Simulation summary

According to DFT (r2SCAN), a neutral missing Pb atom (VPb) (next to 1 Se and 5 Te) in CdPb2SeTe2 (space group C2/m) (36-atom simulation cell) has an average nearest-neighbor outward relaxation at the defect site of 0.047 Å.

According to DFT (r2SCAN), a neutral N vacancy (next to 4 Ti) in TiWN2 (space group P3m1) (32-atom cell) has an average nearest-neighbor outward relaxation at the defect site of 0.012 Å and a maximum displacement of a host atom from its unrelaxed position of 0.404 Å.

At the DFT (r2SCAN) level, a neutral Pt-on-B antisite in SrCaPt8B2 (space group P-31m) (36-atom cell) shows an average nearest-neighbor outward relaxation at the defect site of 0.333 Å and a maximum displacement of a host atom from its unrelaxed position of 0.440 Å.

At the DFT-PBEsol level, a neutral La-on-Y antisite defect (LaY) in NiYLa2 (space group Pnma) (32-atom simulation cell) shows an average nearest-neighbor outward relaxation at the defect site of 0.011 Å and a maximum displacement of a host atom from its unrelaxed position of 0.053 Å.

According to DFT-PBEsol, a neutral Ga-on-Fe antisite defect (GaFe) in GaNiFe2 (space group P4/mmm) (32-atom simulation cell) has an average nearest-neighbor outward relaxation at the defect site of 0.024 Å and a maximum displacement of a host atom from its unrelaxed position of 0.077 Å.

At the DFT (r2SCAN) level, a neutral Ni-on-Co antisite defect (NiCo) (next to 4 Fe and 8 Ni) in Ni5Pt5Co2Fe4 (space group Amm2) (32-atom simulation cell) shows an average nearest-neighbor outward relaxation at the defect site of -0.001 Å and a maximum displacement of a host atom from its unrelaxed position of 0.022 Å.

According to DFT (r2SCAN), a neutral Al-on-Ga antisite defect (AlGa) (site 2 of 3) in Al3Ga3InSb7 (space group Imm2) (28-atom simulation cell) has an average nearest-neighbor outward relaxation at the defect site of 0.009 Å and a maximum displacement of a host atom from its unrelaxed position of 0.012 Å.

At the DFT (r2SCAN) level, a neutral Ga-on-Al antisite defect (GaAl) (next to 3 As and 1 P) in Al3Ga5P3As5 (space group P3m1) (48-atom simulation cell) shows an average nearest-neighbor outward relaxation at the defect site of -0.001 Å and a maximum displacement of a host atom from its unrelaxed position of 0.003 Å.

At the DFT-PBEsol level, a neutral Se-on-vanadium antisite defect (Se_V) (site 1 of 3) in V5Se8 (space group C2/m) (26-atom simulation cell) shows an average nearest-neighbor outward relaxation at the defect site of 0.127 Å and a maximum displacement of a host atom from its unrelaxed position of 0.320 Å.

According to DFT (r2SCAN), a neutral Ge-on-Ni antisite defect (GeNi) (11-fold site) in Ni3HfGe2 (space group P6_3/mmc) (36-atom simulation cell) has an average nearest-neighbor outward relaxation at the defect site of 0.030 Å and a maximum displacement of a host atom from its unrelaxed position of 0.273 Å.

At the DFT (r2SCAN) level, a neutral Br vacancy (site 1 of 2) in Cu2HgBr3I (space group Cm) (35-atom cell) shows an average nearest-neighbor outward relaxation at the defect site of -0.633 Å and a maximum displacement of a host atom from its unrelaxed position of 2.510 Å.

According to DFT (r2SCAN), a neutral Ga vacancy in ZrIn2Ga (space group P4/mmm) (32-atom cell) has an average nearest-neighbor outward relaxation at the defect site of -0.028 Å and a maximum displacement of a host atom from its unrelaxed position of 0.132 Å.

At the DFT (r2SCAN) level, a neutral missing Sc atom (VSc) in Pt5ScP (space group P4/mmm) (28-atom simulation cell) shows an average nearest-neighbor outward relaxation at the defect site of -0.034 Å and a maximum displacement of a host atom from its unrelaxed position of 0.050 Å.

At the DFT (r2SCAN) level, a neutral missing Mg atom (VMg) (site 1 of 2) in magnesium orthogermanate (space group R-3) (42-atom simulation cell) shows an average nearest-neighbor outward relaxation at the defect site of 0.162 Å and a maximum displacement of a host atom from its unrelaxed position of 0.354 Å.

At the DFT (r2SCAN) level, a neutral missing C atom (VC) (site 1 of 2) in AlNb3C2N2 (space group P3m1) (32-atom simulation cell) shows an average nearest-neighbor outward relaxation at the defect site of -0.152 Å and a maximum displacement of a host atom from its unrelaxed position of 0.231 Å.

According to hybrid DFT (HSE06), a neutral missing Te atom (VTe) (site 2 of 6) in ZnHgTe2 (space group P1) (24-atom simulation cell) has an average nearest-neighbor outward relaxation at the defect site of -0.282 Å and a maximum displacement of a host atom from its unrelaxed position of 2.344 Å.